optB88-vdW//rev-vdW-DF2 predicts that the reaction Rh(C2H4)2(acac)* → Rh(C2H4)(acac)* + C2H4* on Rh(111) precovered with 10.2 H per nm² (1.57 nm² cell, acac: acetylacetonate) (remark: the same calculation in rev-vdW-DF2 missed its lab check on clean surfaces' barriers; DFT didn't follow the whole path; the clean surface's value is doubtful; it binds differently on the clean surface) has a change in transition-state energy from the clean surface, with both energies relative to the gas of 0.39 eV.

rev-vdW-DF2 predicts that the reaction Mo(CH2CHCH2)Cp(CO)2* → Mo(CH2CCH2)Cp(CO)2* + H* on Mo(321) precovered with 1.8 CH2CHCH2 per nm² (surface cell area 1.67 nm²) (remark: this method missed its lab check on clean surfaces' barriers; the layer rearranges into a higher form than its reference, and a lower one may exist; the search may have missed a lower arrangement of the layer; the clean surface was searched harder than the layer; it binds differently on the clean surface) has a change in transition-state energy from the clean surface, with both energies relative to the gas of 0.70 eV.